Calculated properties

Formula, Symmetry, System, Functional, Remark, Result, lab value
rhombohedral strontium titanium oxide (SrTiO₃), "R3̄, no. 148", "(101̄1)-oriented surface, slab thickness = 17.8 Å", MS0, -, EA 0.77 eV, SrTiO3 (Pm-3m): electron affinity = 3.9 eV
monoclinic monocalcium aluminate (CaAl₂O₄), "P2₁/m, no. 11", "calcium-site tantalum, sublattice concentration 1/4", PET-OMat-S (machine-learned potential), -, energy of substitution 6.79 eV, -
hexagonal SnNi₃, -, "nickel-site lithium, sublattice concentration 1/18", HSE, -, energy of substitution -0.32 eV, -
rhombohedral MoTi₃C₃N, "R3m, no. 160", "carbon-site fluorine (site 1 of 3), sublattice concentration 1/12", HSE, -, energy of substitution -2.29 eV, -
orthorhombic BiSc₅Se₄, "Immm, no. 71", "neutral selenium vacancy defect (site 2 of 2), supercell size: 30 atoms", LDA, -, electronic density of states near the Fermi level (within about 0.4 eV) 0.617 states/eV per atom, -
tetragonal AgAu₂(001) surface, "I4/mmm, no. 139", slab thickness = 18.4 Å, GGA-PBEsol, -, vacuum work function 5.06 eV, -
orthorhombic SnInNi₂, "Pmm2, no. 25", "neutral nickel antisite on the tin site (site 2 of 3), supercell size: 24 atoms", r²SCAN, -, electronic density of states near the Fermi level (within about 0.4 eV) 0.517 states/eV per atom; DOS spin polarization near EF -18.35 %; total magnetization of the cell 3.285 Bohr magnetons; maximum spin magnetic moment on a single atom 1.274 Bohr magnetons, -
cubic MgSr₂SO₆, "Fm3̄m, no. 225", "magnesium-site copper, sublattice concentration 1/4", GGA-PBEsol, "doubtful: the moment doesn't fit the electron count, so bands are partly filled on this k-mesh", calculated widest band gap in the vicinity of the Fermi level 1.972 eV; calculated highest occupied to lowest unoccupied eigenvalue gap 0.000 eV, -
ScIn4N5, I4/m, "(100) surface, 14.6 Å film", HSE, -, calculated Eg (direct) 1.441 eV, -
monoclinic Al₃Ga₂Mg₂(100) surface, "C2/m, no. 12", slab thickness = 4.7 Å, vdW-DF-cx, -, vacuum work function 3.82 eV, -
Cs2GeCl5Br, I4mm, -, r²SCAN+SOC, doubtful: it includes the strain energy of another functional's geometry, ΔHf -1.62 eV per atom, -
2H-tantalum diselenide, "P6₃/mmc, no. 194", "selenium-site nitrogen, sublattice concentration 1/16", rVV10, -, electronic density of states near the Fermi level (within about 0.4 eV) 0.648 states/eV per atom, -
monoclinic WNbTa₅, "Cm, no. 8", -, GGA-PBEsol, -, average volume per atom 17.3 A^3/atom, -
tetragonal AlCo₂Mo(110) surface, "P4/mmm, no. 123", slab thickness = 7.6 Å, EAM (force field), -, surface energy 1.74 J/m², -
cubic V₄NbZr, "F4̄3m, no. 216", "zirconium-site titanium, sublattice concentration 1/4", LDA, -, electronic density of states near the Fermi level (within about 0.4 eV) 1.552 states/eV per atom, -
trigonal Ca₂H₃Cl, "P3̄m1, no. 164", -, r²SCAN, -, Hill-averaged shear modulus GH 31.05 GPa; Young's modulus (Voigt–Reuss–Hill average) 76.62 GPa; elastic stiffness constant C11 95.36 GPa; elastic stiffness constant C12 39.37 GPa; elastic stiffness constant C13 18.86 GPa; elastic stiffness constant C33 89.57 GPa, -